Computed values

[LDA] Ti2VMo5N4 (space group Pmm2), neutral Ti vacancy (site 1 of 2), 24-atom cell, from the pure elements (remark: doubtful: it includes the strain energy of another functional's geometry): energy of formation = 4.12 eV
[PBEsol] ordered Sn0.1Ge0.2Si0.7 (space group Imm2), neutral Si-on-Ge antisite (next to 2 Si and 2 Sn), 50-atom supercell, elemental reference states: energy of formation = 0.05 eV
[SCAN+rVV10] BeZn3SeTe3 (space group Cm), neutral Se-on-Te antisite (next to 4 Zn), 32-atom supercell, elemental reference states (remark: doubtful: it includes the strain energy of another functional's geometry): energy of formation = -0.59 eV
[HSE06] Zr5Ru (space group P4/mmm), neutral missing Ru atom, 24-atom supercell, Zr-rich conditions (remark: doubtful: it includes the strain energy of another functional's geometry): energy of formation = 1.05 eV